KBe2H5 (C2) was studied in DFT-r2SCAN, where its r2SCAN high-frequency relative permittivity equals 2.75.
cubic Cs2TlAsCl6 (No. 225) was studied in DFT-r2SCAN, where its r2SCAN high-frequency relative permittivity equals 4.55.